formula & symmetry & case & functional & remark & heat of formation [eV per atom] \\
\hline
Sn2GeBi3Sb3Se12 & - & sheet & revPBE & doubtful: it includes the strain energy of another functional's geometry & -0.28 \\
Mg$_4$GeSiO$_8$ & P3m1, trigonal & - & PW91 & doubtful: it includes the strain energy of another functional's geometry & -2.54 \\
CdZn5Se5Te & Cm & - & MS2 & doubtful: it includes the strain energy of another functional's geometry & -0.59 \\
HfZr$_3$CN$_3$ & Amm2, orthorhombic & - & r²SCAN & - & -1.77 \\
FeAsS & P21/c & - & MACE-MPA-0 (machine-learned potential) & - & -0.46 \\
Sc2VN3 & P-3m1 & - & PET-MAD-S 1.6 (machine-learned potential) & - & -1.88 \\
ZrTi$_3$Ge$_4$Si$_4$ & C222, orthorhombic & - & DFT-LDA & doubtful: it includes the strain energy of another functional's geometry & -0.53 \\
WMoN$_2$ & P3m1, trigonal & - & r²SCAN & doubtful: it includes the strain energy of another functional's geometry & -0.42 \\
Hg5SSe2Te2 & R3m & - & GGA-PBE & - & -0.14 \\
Ca$_2$SnO$_4$ & Pbam, orthorhombic & - & GGA-PBE & - & -2.49 \\
Y2Sc3InN6 & Cm & - & PET-OMAD-S+D3(BJ) (machine-learned potential) & - & -1.73 \\
Pb$_6$SSe$_2$Te$_3$ & C2/m, monoclinic & - & PET-OMat-S (machine-learned potential) & - & -0.48 \\